{"compound": "GaMoF6 (gallium molybdenum fluoride)", "space_group": "R-3", "method": "r2SCAN+U shifted to the HSE06 gap", "refractive index n (λ → ∞)": 1.56, "optical dielectric constant": 2.45, "n(589 nm)": 1.58, "static electronic birefringence": 0.004, "double refraction for 589 nm light": 0.005, "Abbe coefficient": 60}